DFT results

1. LaTa$_2$Ru$_3$ (space group P4/mmm), (110) surface, 6.6 Å thick film: r2SCAN+SOC electron work function 3.80 eV
2. LaPd$_4$ZnAl$_2$ (space group R$\bar{3}$m), neutral La$_{Al}$, supercell of 32 atoms: DFT-r2SCAN average outward breathing displacement of the defect's nearest neighbours 0.189 angstrom, maximum change in position of a host atom 0.333 angstrom
3. Y$_2$Au$_2$Bi (space group P4/mbm), (100) surface, 3.9 Å thick film: optB88-vdW electron work function 4.52 eV
4. BaFe$_2$H$_6$ (space group P6/mmm): PET-OMat-S (machine-learned potential) ΔH$_f$ -0.21 eV/atom